Simulation summary

Ti4Nb3Al9 in P4/mmm, no. 123, ε_biax = -2% in the (001) plane | PBE | DOS within ~0.4 eV of EF: 0.624 states/eV per atom
Sc2AlN3 in P-3m1, no. 164 | LAK | calculated Eg (direct): 2.519 eV
MnCoNi6 in Pmm2, no. 25 | MACE-MPA-0 (machine-learned potential) (remark: without LO-TO splitting) | highest Γ-point phonon frequency: 269 cm^-1
LaIn2N3 in P-3m1, no. 164 | PBEsol (remark: doubtful) | hole effective mass mh* harmonically averaged over directions: 0.552 m0